Computed values

## Na2PdO2 (space group Immm), interstitial Na
HSE06 results
remark: further charges may be stable
(+/0) donor level above the valence band: 2.40 eV
(+/0) donor level below the conduction band: 0.71 eV

## stannite Ag2CdGeSe4, fluorine substituting for selenium
r²SCAN+rVV10 with HSE06 band edges results
remark: further charges may be stable
(+/−) transition level above the valence band: 0.81 eV
(+/−) transition level below the conduction band: 0.06 eV

## diamond-cubic Ge (space group Fd-3m), Ni on Ge's site
r²SCAN with HSE06 band edges results
remark: further charges may be stable
(0/−) acceptor level above the valence band: 0.27 eV
(0/−) acceptor level below the conduction band: 0.50 eV
(−/2−) double acceptor level above the valence band: 0.58 eV
(−/2−) double acceptor level below the conduction band: 0.19 eV
experiment: Ge (Fd-3m): defect level above the valence band 0.23 eV (for Ni, acceptor, lower level), defect level below the conduction band 0.3 eV (for Ni, acceptor, upper level), defect level above the valence band 0.22 eV (for Ni, double acceptor, first ionization level), defect level below the conduction band 0.299 eV (for Ni, substitutional, double acceptor -/2-, n-type, DLTS)

## cubic scandium sesquioxide, hydrogen–nitrogen defect pair (H_i–N_O)
PBE0 results
remark: N_O–H_i(+5) may not be converged
(5+/3+) transition level above the valence band: 1.47 eV